Crystal; Space group; Case; Theory; Density [g/cm³]; Volume change from the perfect crystal with as many sites (uncertain by 0.5 points or more) [%]
molybdenum; Im-3m; randomly distributed Ta_Mo substitutional defects, defect-to-lattice-site ratio 25.0:100; PBEsol; 12.4; 3.2
platinum dialuminide; Fm-3m; randomly located platinum vacancy defects (V_Pt), 5.8 defects per 100 lattice sites, i.e. 17% of the Pt sublattice; PBEsol; 7.17; -2.7